r2SCAN+U run on LiPuBr5 [C2/c] finished: saturation magnetic polarisation Js = 0.18 T
r2SCAN meta-GGA run on Rb₂TeF₇ [C2/c] finished: calculated band gap Eg = 0.68 eV
r2SCAN+rVV10 run on C₆N₃S₂F₈ [P1̄] finished: distance to the convex hull = 307 meV atom⁻¹, cohesive energy (E_coh) = 4.66 eV atom⁻¹, crystal density = 2.30 g cm⁻³
r2SCAN meta-GGA run on Ta₆NbRu₅ [Immm] finished: CIE 1976 lightness = 80, CIE 1976 a* coordinate = 1, b* = -2, chroma C* = 2
r2SCAN meta-GGA run on La4O3N [Pm-3m] finished: imaginary part of the interband dielectric function at 0.5 eV = 15, imaginary part of the interband dielectric function at 0.75 eV = 3.3, imaginary part of the interband dielectric function at 1 eV = 1.1, imaginary part of the interband dielectric function at 1.25 eV = 0.48, imaginary part of the interband dielectric function at 1.5 eV = 0.29, imaginary part of the interband dielectric function at 2 eV = 1.1
HSE06 hybrid DFT run on C14H26Cl8Cu2N4O2 [P-1] finished: calculated band gap Eg = 3.31 eV
HSE06 hybrid DFT run on Ac₂Mn₂S₅ [C2/m] finished: calculated Eg (direct) = 2.25 eV, calculated electronic band gap Eg with SOC included = 2.02 eV
r2SCAN+U+rVV10 run on MnIrBr₆ [P3̄1m] finished: magnetic moment = 0.50 μB/atom
r2SCAN+rVV10 run on C₁₀H₁₆N₆NiO₆ [P2₁/c] finished: saturation magnetic polarisation Js = 0.064 T
r2SCAN+rVV10 run on Cs3Ag2Br6 [I4/mmm] finished: λ at the reflectance dip = 500 nm, minimum reflectance of the dip = 4 %
r2SCAN meta-GGA run on Y₄Ru₃Pt [Pmmm], 99Ru Mössbauer effect finished: ⟨δ⟩ relative to Ru metal = -0.22 mm/s
r2SCAN meta-GGA run on CaCuF₄ [Cmc2₁] finished: m*h,∥c = 16 mₑ
r2SCAN meta-GGA run on V6FeGe [Pm-3] finished: mean atoms-in-molecules (AIM) charge on V = 0.46 e, mean atoms-in-molecules (AIM) charge on Fe = -1.31 e, mean atoms-in-molecules (AIM) charge on Ge = -1.43 e
r2SCAN meta-GGA run on Ca5RhAg4 [P4/mmm] finished: plasma frequency ωp = 4.92 eV, r.m.s. Fermi speed = 5.90 ×10⁵ m/s, λ × ρ0 = 14.2 ×10⁻¹⁶ Ω m², lowest plasma frequency ωp = 4.69 eV, max. plasma freq. = 5.35 eV, ρλ product along the best axis = 12.6 ×10⁻¹⁶ Ω m²
r2SCAN meta-GGA run on Ca₂Ni₆P₅ [I4/mmm] finished: unscreened Drude ħω_p = 4.08 eV, smallest principal Drude plasma energy ħω_p = 3.16 eV, first (lowest) plasmon energy = 19.00 eV, total solar absorptance of an opaque surface = 46 %, visible light transmission (VLT) through a 10 nm film = 39 %, energy width ΔE of the hyperbolic window = 0.00 eV
r2SCAN+U run on MgWF₆ [R3̄] finished: Curie point = 1.3 K, MFA critical temperature Tc = 1.7 K, paramagnetic Curie–Weiss temperature = 1.7 K, magnon bandwidth W = 0.68 meV, magnon stiffness constant D = 1.9 meV Å², Aex = 0.01 pJ/m